| crystal | space group | functional | W 5d orbital occupancy per atom | W 5d-band center vs. E_F (occupied states) [eV] | Mn 3d orbital occupancy per atom | Mn 3d-band center vs. E_F (occupied states) [eV] |
|---|---|---|---|---|---|---|
| hexagonal W4Mn3 | #191 | DFT (r2SCAN) | 5.0 | -2.80 | 5.7 | -2.73 |